DFT results

Cs1 O8 S2 Tl1 (space group #148) | r2SCAN meta-GGA | density of states effective mass for electrons: 1.7 m_0 | electron effective density of states (Nc) at 300 K: 5.4e+19 cm^-3 | ΔE to next CB: 3.90 eV | mh: 5.9 m_0 | effective hole mass for density of states calculations: 10 m_0 | effective DOS Nv (T = 300 K): 8.4e+20 cm^-3
CsVSe2S (space group P-1) | r²SCAN+rVV10 | density of states effective mass for electrons: 7.4 m_0 | electron effective density of states (Nc) at 300 K: 5e+20 cm^-3 | CB1–CB2 separation within the CBM spin channel: 0.06 eV | mh: 2.0 m_0 | effective hole mass for density of states calculations: 4.9 m_0 | effective DOS Nv (T = 300 K): 2.7e+20 cm^-3